{"formula": "Tl2Mn2ZrSe4", "sg": "C2/m", "xc": "r²SCAN", "shortest Mn–Se distance [angstrom]": 2.46, "shortest Zr–Se distance [angstrom]": 2.79, "shortest Tl–Se distance [angstrom]": 3.38}
{"formula": "Li2YPuO6", "sg": "R-3", "xc": "r²SCAN", "shortest Li–O distance [angstrom]": 1.97, "shortest Pu–O distance [angstrom]": 2.00, "shortest Y–O distance [angstrom]": 2.27}